DFT results

Cl$_9$Cs$_3$Ru$_2$ [P6$_3$/mmc]
functional: r2SCAN + spin-orbit coupling
VB spin splitting: 0.00 meV
spin-splitting coefficient α$_{VB}$: 0.00 eV Å
conduction band spin-splitting energy: 0.00 meV
spin-splitting coefficient α$_{CB}$: 0.00 eV Å

C$_{10}$H$_7$Cl$_2$NO [P$\bar{1}$]
functional: r2SCAN + spin-orbit coupling
VB spin splitting: 0.00 meV
spin-splitting coefficient α$_{VB}$: 0.00 eV Å
conduction band spin-splitting energy: 0.00 meV
spin-splitting coefficient α$_{CB}$: 0.00 eV Å

C$_5$H$_{12}$ClN$_3$O$_2$ [P2$_1$]
functional: r2SCAN + spin-orbit coupling
VB spin splitting: 0.00 meV
conduction band spin-splitting energy: 0.00 meV

ordered Rb$_{1.5}$Na$_{0.5}$AuSb [Pm]
functional: r2SCAN + spin-orbit coupling
VB spin splitting: 5 meV
spin-splitting coefficient α$_{VB}$: 0.11 eV Å
conduction band spin-splitting energy: 23 meV
spin-splitting coefficient α$_{CB}$: 0.58 eV Å

Cs$_2$O$_3$Pb [Cmcm]
functional: r2SCAN + spin-orbit coupling
VB spin splitting: 0.00 meV
spin-splitting coefficient α$_{VB}$: 0.00 eV Å
conduction band spin-splitting energy: 0.00 meV
spin-splitting coefficient α$_{CB}$: 0.00 eV Å

ordered Cs$_{1.5}$Na$_{0.5}$HgH$_4$ [P$\bar{3}$m1]
functional: r2SCAN + spin-orbit coupling
VB spin splitting: 0.00 meV
spin-splitting coefficient α$_{VB}$: 0.00 eV Å
conduction band spin-splitting energy: 0.00 meV
spin-splitting coefficient α$_{CB}$: 0.00 eV Å

GaKLa$_2$O$_5$ [I4/mcm]
functional: r2SCAN + spin-orbit coupling
VB spin splitting: 0.00 meV
spin-splitting coefficient α$_{VB}$: 0.00 eV Å
conduction band spin-splitting energy: 0.00 meV
spin-splitting coefficient α$_{CB}$: 0.00 eV Å

PZO [R$\bar{3}$]
functional: r2SCAN + spin-orbit coupling
VB spin splitting: 0.00 meV
spin-splitting coefficient α$_{VB}$: 0.00 eV Å
conduction band spin-splitting energy: 0.00 meV
spin-splitting coefficient α$_{CB}$: 0.00 eV Å

Li$_{14}$MgSi$_4$ [I$\bar{4}$2d]
functional: r2SCAN + spin-orbit coupling
VB spin splitting: 0.00 meV
conduction band spin-splitting energy: 0.00 meV

F$_{15}$ScZr$_3$ [R$\bar{3}$c]
functional: r2SCAN + spin-orbit coupling
VB spin splitting: 0.00 meV
spin-splitting coefficient α$_{VB}$: 0.00 eV Å
conduction band spin-splitting energy: 0.00 meV
spin-splitting coefficient α$_{CB}$: 0.00 eV Å

C$_2$H$_8$I$_2$N$_4$S$_2$ [C2/c]
functional: r2SCAN + spin-orbit coupling
VB spin splitting: 0.00 meV
spin-splitting coefficient α$_{VB}$: 0.00 eV Å
conduction band spin-splitting energy: 0.00 meV
spin-splitting coefficient α$_{CB}$: 0.00 eV Å

Rb2AgCuCl4 [Fddd]
functional: r2SCAN + spin-orbit coupling
VB spin splitting: 0.00 meV
spin-splitting coefficient α$_{VB}$: 0.00 eV Å
conduction band spin-splitting energy: 0.00 meV
spin-splitting coefficient α$_{CB}$: 0.00 eV Å